Simulation summary

Compound  Space group  Method  Result
ZrCoAl₃  Pnma  r²SCAN  ħω_p 3.01 eV; Fermi velocity vF (rms) 3.04 ×10⁵ m/s; ρ0λ product 17.3 ×10⁻¹⁶ Ω m²; lowest free-carrier plasma energy 2.06 eV; maximum plasma energy ħω_p 4.25 eV; figure of merit ρλ along the optimal transport axis 8.86 ×10⁻¹⁶ Ω m²
Zr₈Co₂Ni  C2/m  r²SCAN  principal component of the electric field gradient at the cobalt site 5.40 ×10²¹ V/m²; Co quadrupolar asymmetry parameter ηQ 0.58; Co quadrupolar coupling magnitude 54.8 MHz; highest pure quadrupole resonance frequency of cobalt 11.3 MHz; principal component of the electric field gradient at the nickel site -2.45 ×10²¹ V/m²; Ni quadrupolar asymmetry parameter ηQ 0.64
LaSc₄Pd₅  P4/mmm  r²SCAN  ħω_p 4.76 eV; Fermi velocity vF (rms) 5.57 ×10⁵ m/s; ρ0λ product 12.5 ×10⁻¹⁶ Ω m²; lowest free-carrier plasma energy 2.44 eV; maximum plasma energy ħω_p 5.57 eV; figure of merit ρλ along the optimal transport axis 9.30 ×10⁻¹⁶ Ω m²
La₄SiAs₂Se  P2/m  r²SCAN+rVV10  Re εr at 633 nm wavelength 5.5; imaginary part of the dielectric constant at a wavelength of 633 nm 7.9